Simulation summary

4H-carborundum, Si-site vanadium neighboring Si-site P, 4H polytype, charge 0, spin 1, on the quasi-cubic site of Si and the quasi-cubic site of Si, about C1 symmetry, nucleus: Si with 4 C at 1.84 to 1.90 Å, 3.09 Å from the atom with the most spin, mean of 2 alike by r2SCAN on HSE06 geometries -> net spin on the atom (in its Voronoi cell) 0.011 electrons
diamond cubic Si [Fd-3m], Se on Si's site next to Te on Si's site, charge +1, spin 1/2, about C3v symmetry, nucleus: Se with 3 Si at 2.41 to 2.42 Å, part of the defect, 2.41 Å from the atom with the most spin by DD-PBE0 on HSE06 geometries (remark: probably depends on the cell's size; sensitive to the k-mesh) -> net spin on the atom (in its Voronoi cell) 0.030 electrons
monoclinic zirconium(IV) oxide, (Ti_Zr–Ca_Zr) defect complex, charge -1, spin 1/2, about C1 symmetry, nucleus: Ti with 6 O at 1.84 to 2.15 Å, part of the defect, 2.83 Å from the atom with the most spin by r2SCAN on HSE06 geometries (remark: this charge is never the stable one) -> net spin on the atom (in its Voronoi cell) -0.021 electrons
zinc-blende InP [F-43m], P on In's site next to Si on In's site, charge +2, spin 1/2, about Cs symmetry, nucleus: In with 4 P at 2.55 to 2.62 Å, 6.15 Å from the atom with the most spin by DFT-HSE06 -> net spin on the atom (in its Voronoi cell) 0.018 electrons, net s spin on the atom (in its PAW sphere) 0.004 electrons, net p spin on the atom (in its PAW sphere) 0.014 electrons, net d spin on the atom (in its PAW sphere) 0.001 electrons
GaAs (gallium monoarsenide), (N_As–Ga_As) defect complex, charge 0, spin 1, about Cs symmetry, nucleus: Ga with 3 As at 2.46 to 2.47 Å and 1 Ga at 2.48 Å, 2.48 Å from the atom with the most spin by PBEsol on HSE06 geometries (remark: the ground state is unsure) -> net spin on the atom (in its Voronoi cell) 0.073 electrons
monoclinic hafnium(IV) oxide, (F_i–Nb_Hf) defect complex, charge -2, spin 1, about C1 symmetry, nucleus: Hf with 7 O at 2.00 to 2.32 Å, 3.8 Å from the atom with the most spin by DFT-HSE06 -> net spin on the atom (in its Voronoi cell) 0.014 electrons, net d spin on the atom (in its PAW sphere) 0.013 electrons
zircon (ZrSiO4), (V_O–V_O) defect complex, charge -3, spin 1/2, about C1 symmetry, nucleus: Si with 3 O at 1.70 to 1.73 Å, 2.75 Å from the atom with the most spin by DD-PBE0 on HSE06 geometries -> net spin on the atom (in its Voronoi cell) 0.071 electrons
beta-trisilicon tetranitride, Pd_Si defect, charge 0, spin 1, about C1 symmetry, nucleus: Pd with 4 N at 1.88 to 2.05 Å, part of the defect and with the most spin by PBEsol on HSE06 geometries (remark: the ground state is unsure) -> net spin on the atom (in its Voronoi cell) 0.759 electrons
GaP (gallium monophosphide), (O_P–Mg_Ga) defect complex, charge -1, spin 1/2, about Cs symmetry, nucleus: P with 4 Ga at 2.35 to 2.37 Å, 2.36 Å from the atom with the most spin, mean of 2 alike by DFT-HSE06 -> net spin on the atom (in its Voronoi cell) 0.066 electrons, net s spin on the atom (in its PAW sphere) 0.006 electrons, net p spin on the atom (in its PAW sphere) 0.023 electrons, net d spin on the atom (in its PAW sphere) 0.005 electrons
hexagonal La2O3 [P-3m1], Y on La's site next to interstitial H, charge 0, spin 1/2, about Cs symmetry, nucleus: La with 7 O at 2.36 to 2.76 Å, 4.81 Å from the atom with the most spin, mean of 2 alike by PBEsol on HSE06 geometries (remark: this charge is never the stable one) -> net spin on the atom (in its Voronoi cell) 0.005 electrons
AlN (aluminium nitride), (Li_Al–Hf_Al) defect complex, charge +1, spin 1, about Cs symmetry, nucleus: Hf with 5 N at 1.99 to 2.82 Å, part of the defect, 4.43 Å from the atom with the most spin by PBEsol on HSE06 geometries -> net spin on the atom (in its Voronoi cell) 0.008 electrons
zinc-blende SiGe [F-43m], Ta on Si's site, an ordered alloy, charge 0, spin 1/2, about D2d symmetry, nucleus: Si with 4 Ge at 2.39 to 2.41 Å, 3.97 Å from the atom with the most spin, mean of 8 alike by r2SCAN on HSE06 geometries -> net spin on the atom (in its Voronoi cell) 0.015 electrons
Ge (germanium), Ti_i defect, at the measured lattice, charge +1, spin 3/2, about Td symmetry, nucleus: Ge with 4 Ge at 2.45 Å, 8.49 Å from the atom with the most spin, mean of 12 alike by r2SCAN on HSE06 geometries -> net spin on the atom (in its Voronoi cell) 0.002 electrons
sinoite (disilicon dinitride oxide), Mn_Si defect, charge -2, spin 5/2, about C1 symmetry, nucleus: Si with 1 O at 1.64 Å and 3 N at 1.64 to 1.75 Å, 3.21 Å from the atom with the most spin by PBEsol on HSE06 geometries -> net spin on the atom (in its Voronoi cell) 0.017 electrons
rutile tin(IV) oxide [#136], Rh_Sn defect, charge +1, spin 1, about D2h symmetry, nucleus: Sn with 6 O at 2.05 to 2.14 Å, 3.72 Å from the atom with the most spin, mean of 4 alike by PBEsol on HSE06 geometries -> net spin on the atom (in its Voronoi cell) 0.001 electrons
MgO [Fm-3m], Na on Mg's site next to Ti on Mg's site, charge -1, spin 1, about C2v symmetry, nucleus: Ti with 6 O at 2.13 to 2.20 Å, part of the defect and with the most spin by DFT-HSE06 -> net spin on the atom (in its Voronoi cell) 1.679 electrons, net s spin on the atom (in its PAW sphere) 0.009 electrons, net p spin on the atom (in its PAW sphere) 0.011 electrons, net d spin on the atom (in its PAW sphere) 1.588 electrons
HfZrO4 [Pc], Co on Hf's site, polar orthorhombic phase, Hf and Zr in alternate (001) planes, charge 0, spin 5/2, about C1 symmetry, nucleus: Co with 6 O at 1.96 to 2.09 Å, part of the defect and with the most spin by DFT-HSE06 (remark: a lower, rearranged state exists) -> net spin on the atom (in its Voronoi cell) 3.212 electrons, net s spin on the atom (in its PAW sphere) -0.003 electrons, net p spin on the atom (in its PAW sphere) 0.004 electrons, net d spin on the atom (in its PAW sphere) 3.172 electrons
alpha-aluminum(III) oxide [#167], (Zn_Al–La_Al) defect complex, charge 0, spin 1/2, about C1 symmetry, nucleus: La with 10 O at 2.14 to 3.00 Å, part of the defect, 4.12 Å from the atom with the most spin by PBEsol on HSE06 geometries -> net spin on the atom (in its Voronoi cell) 0.036 electrons
α-quartz silicon(IV) oxide [#154], (Hf_Si–Al_Si) defect complex, charge 0, spin 1/2, about C1 symmetry, nucleus: Hf with 4 O at 1.90 to 2.01 Å, part of the defect, 2.01 Å from the atom with the most spin by DFT-HSE06 (remark: HSE06, which gave the structure, may spread the hole too far) -> net spin on the atom (in its Voronoi cell) -0.003 electrons, net s spin on the atom (in its PAW sphere) -0.001 electrons, net p spin on the atom (in its PAW sphere) 0.002 electrons, net d spin on the atom (in its PAW sphere) -0.008 electrons
cubic yttrium sesquioxide [#206], Sc_Y defect, charge +1, spin 1/2, on the Y site with 6 O at a mean 2.28 Å, about C1 symmetry, nucleus: Y with 6 O at 2.22 to 2.34 Å, 2.34 Å from the atom with the most spin by r2SCAN on HSE06 geometries -> net spin on the atom (in its Voronoi cell) -0.011 electrons
GaN (gallium mononitride), (Si_Ga–Fe_Ga) defect complex, charge +1, spin 5/2, about C1 symmetry, nucleus: Ga with 4 N at 1.94 to 1.96 Å, 3.2 Å from the atom with the most spin by DD-PBE0 on HSE06 geometries -> net spin on the atom (in its Voronoi cell) 0.010 electrons
β-Ga2O3 [C2/m], Re on Ga's site, charge +3, spin 1/2, on the Ga site with 6 O at a mean 2.00 Å, about Cs symmetry, nucleus: Re with 6 O at 1.86 to 2.02 Å, part of the defect and with the most spin by DD-PBE0 on HSE06 geometries -> net spin on the atom (in its Voronoi cell) 0.748 electrons